Simulation summary

WHfTiO₆ (space group No. 1) was studied in PBEsol+SOC, where its energy relative to the composition-weighted average of WTi₂O₆ and WHf₂O₆ in their C2 forms equals 7.322 meV per atom.